First-principles data

Within DFT-r2SCAN, BaPd2Si (space group Pnma) is found to have a ΔEf of -0.75 eV atom⁻¹. Within r²SCAN+rVV10, C30H26Co3O16 (space group P-1) is found to have a ΔEf of -0.49 eV atom⁻¹. Within DFT-r2SCAN, SrBiBS4 (space group P21/m) is found to have a ΔEf of -1.02 eV atom⁻¹. Sc11Zn4Al9 (space group Cmmm) was studied in DFT-r2SCAN, where its ΔEf equals -0.45 eV atom⁻¹. MgV2Se4 (space group C2/m) was studied in DFT-r2SCAN, where its ΔEf equals -1.13 eV atom⁻¹. Within DFT-r2SCAN, PdCu4Zn (space group C2/m) is found to have a ΔEf of -0.14 eV atom⁻¹. Within DFT-r2SCAN, La6Cu5Ga (space group Cmmm) is found to have a ΔEf of -0.20 eV atom⁻¹. Pb2OsO6 (space group P21/c) was studied in DFT-r2SCAN, where its ΔEf equals -1.13 eV atom⁻¹. Within r²SCAN+rVV10, C11H11F5O3S (space group P-1) is found to have a ΔEf of -0.53 eV atom⁻¹. Within DFT-r2SCAN, La8Co3Rh2 (space group C2/m) is found to have a ΔEf of -0.21 eV atom⁻¹. CaCo9Si4 (space group I4/mcm) was studied in DFT-r2SCAN, where its ΔEf equals -0.32 eV atom⁻¹. Within DFT-r2SCAN, LiY2Ti2O5S2 (space group Immm) is found to have a ΔEf of -3.02 eV atom⁻¹. Within DFT-r2SCAN, K2TbTmO4 (space group P2/m) is found to have a ΔEf of -3.05 eV atom⁻¹. Within DFT-r2SCAN, YIr4B4 (space group P4_2/n) is found to have a ΔEf of -0.62 eV atom⁻¹. Sr2Ir2GaSn3 (space group Cm) was studied in DFT-r2SCAN, where its ΔEf equals -0.60 eV atom⁻¹. Nb2RuIr3 (space group Cmmm) was studied in DFT-r2SCAN, where its ΔEf equals -0.59 eV atom⁻¹.